First-principles data

LiSc5S8 (P-1) by r2SCAN meta-GGA (remark: the crystal is unstable) → energy to give off solid S 1.89 eV per atom
RbCuHfS3 (Cmcm, No. 63) by r2SCAN meta-GGA → energy to give off solid S 1.76 eV per atom, mass that the first step gives off as S 4.3 %
Tl2HfS3 (P21/m) by r2SCAN+rVV10 → energy to give off solid S 1.57 eV per atom, mass that the first step gives off as S 4.7 %